| Formula | Space group | Case | Method | Density of states within about 0.4 eV of the Fermi energy [states/eV per atom] |
|---|---|---|---|---|
| Au4Sn3 | I-43d | - | TM | 0.368 |
| monoclinic Ga9Ir2Y3 | C2/m | neutral antisite yttrium on the iridium sublattice, supercell size: 28 atoms | HSE06 | 0.264 |